Calculated properties

formula; space group; system; theory; remark; result
BaZnAlGa2; Imm2; -; GGA-PBEsol; -; lowest zone-center optical phonon frequency (negative if imaginary) 77.43 cm⁻¹
Ca3Sc2O6; I4/mmm; -; MACE-MPA-0 (machine-learned potential); without LO-TO splitting; top zone-centre optical mode 710 cm⁻¹
BiTeSe3; P21/m; at 1 GPa; BEEF-vdW; -; DOS near E_F (about ±0.2 eV) 0.393 states/eV per atom
Pb2Sn2AsSb3; C2/m; -; HSE; -; calculated E_g 0.0 eV
Co3Ni; No. 166; -; GGA-PBEsol; -; "cell parameter a 2.445 Å; c lattice constant 24.03 Å; density ρ 9.428 g/cc; mean nearest-neighbour (NN) spacing 2.441 Å"
VPd3; No. 221; -; TPSS; -; magnetic moment 0.3 μ_B/atom
SnTeSe; No. 156; -; DFT-LDA; -; DOS near E_F (about ±0.4 eV) 0.356 states/eV per atom
Sc4CoCu2Ga; R-3m; -2.4% biaxial strain in the (10-10) plane; r²SCAN; -; calculated E_g 0.0 eV